First-principles data

r²SCAN predicts that W2RuCu [Cmmm] has an energy of formation of 0.22 eV/atom.
PET-MAD-S 1.6+D3(BJ) (machine-learned potential) gives La2SeSPo [Cm] an energy of mixing from La2S2Po and La2Se2Po in the P-3m1 structure of 12.21 meV/atom.
r²SCAN gives In2GaAlP4 [P3m1] (remark: without LO-TO splitting) a top optical phonon of 435 cm-1.
PET-OMAD-S (machine-learned potential) gives W3Nb2Ta [Amm2] an energy of formation of -0.05 eV/atom.
MACE-MPA-0 (machine-learned potential) gives Sc2LiO3H [Immm] an energy of formation of -2.51 eV/atom.
PBEsol gives Sn3NiBa [I4mm] (-1% biaxial strain in the (001) plane) a lowest optical phonon at the zone centre (negative if imaginary) of 77.31 cm⁻¹.
evGW0@r2SCAN gives In4Ca2SO7 [R3m] a calculated smallest direct gap of 3.197 eV.
r2SCAN+SOC predicts that A15 RhNb3 (-0.75% biaxial strain in the (001) plane) has a density of states within about 0.2 eV of the Fermi level of 0.664 states/eV per atom, an energy relative to the unstrained cell of 2.739 meV/atom and a mean in-plane stress, positive in tension of -3.460 GPa.
TASK predicts that CsNO3 [R3m] has a mean electron mass of 4.15 m_e.
vdW-DF2 gives titanium monofluoride (TiF) [R-3m] (-2% biaxial strain in the (0001) plane) a density of states within about 0.2 eV of the Fermi level of 0.344 states/eV per atom and a mean Fermi velocity of 1.821 10⁵ m/s.
r²SCAN predicts that In2SnGeTe4 [P2/m] has a density of states within about 0.2 eV of the Fermi level of 0.404 states/eV per atom, a shear modulus (Hill average) of 17.95 GPa, a Young's modulus (Hill average) of 47.68 GPa, a Poisson's ratio (Hill average) of 0.329, a longitudinal speed of sound in a polycrystal of 3.294 km/s and a transverse speed of sound in a polycrystal of 1.665 km/s.
PBEsol predicts that ordered K0.5Rb0.5MgAs [P4mm] has a bulk modulus of 27 GPa.
HSE06 predicts that InScLuMg [F-43m] has a bulk modulus of 61 GPa.
rSCAN predicts that Sn3CuSr [I4mm] has a volume of 26.0 Å³/atom.
HSE06 gives Zn2Cd2Mg2TeSe5 [Pm] (remark: doubtful: it includes the strain energy of another functional's geometry) an energy of mixing from MgCdZnTe3 and MgCdZnSe3 in the R3m structure of 31.47 meV/atom.
r2SCAN+D3(BJ)+SOC predicts that 1T-vanadium ditelluride [P-3m1] (+6.75% shear strain between [1-100] and [11-20]) has a net moment of 0.44 μB/atom.